| Crystal | System | Functional | Remark | Result |
|---|---|---|---|---|
| TiCl4/TiN(100), clean surface | coverage 0.86 per nm², intact | r²SCAN+rVV10 | - | min. d(Cl–Ti), adsorbate Cl to surface Ti 2.50 Å; min. d(Ti–N), adsorbate Ti to surface N 1.96 Å; largest change in Ti–Cl bond distance upon adsorption 0.211 Å |
| SiCl3 on the Si/Ti-terminated C54 TiSi2(131) surface (a < b < c setting) | - | rev-vdW-DF2 | some starts fell apart, so it may be short-lived | minimum bond length from adsorbed-species chlorine to surface titanium 2.41 Å; minimum bond length from adsorbed-species silicon to surface titanium 2.56 Å; shortest bond between an Si atom of the adsorbate and an Si atom of the surface 2.83 Å; maximum Cl-Si bond length within the adsorbate 2.37 Å |
| hydroxylated anatase TiO2(001) (4.7 terminal OH per nm²) with adsorbed Si2Cl6 | coverage 0.78 per nm², intact | r²SCAN+rVV10 | the real surface's reconstruction is left out | min. d(Cl–Ti), adsorbate Cl to surface Ti 2.51 Å; min. d(Si–O), adsorbate Si to surface O 1.66 Å; shortest donor-H-to-acceptor distance in O-H···Cl hydrogen bonds from the surface 2.45 Å; largest change in Si–Cl bond distance upon adsorption 0.309 Å; largest adsorption-induced change in Si-Si bond length 0.034 Å |
| CH3Cl/TiSi(210) (Si termination, lattice parameters b < c < a) | - | rev-vdW-DF2 | - | minimum bond length from adsorbed-species chlorine to surface titanium 2.56 Å; maximum C-H bond length within the adsorbate 1.10 Å; C-Cl bond length of the adsorbed species 1.82 Å |